Calculated properties

Q: What does r2SCAN give for an O atom (bonded to 3 In and 1 Zn; 3.66 Å from the defect) at interstitial H (charge -1; as a hydroxyl; nearest metals In at 2.3 Å, In at 2.7 Å, Zn at 2.8 Å, In at 2.8 Å and Zn at 3.0 Å) in amorphous In-Zn oxide (In:Zn = 1:1) (remark: such values missed their lab check; a learned potential made the glass; it may ionize in a larger cell; metals trap two of the electrons, and in HSE06 such forms are almost never as stable as charge +1; includes a lasting rearrangement of the glass)?
A: The quadrupole coupling C_Q of ¹⁷O is 2.34 MHz and the field-gradient asymmetry η is 0.85.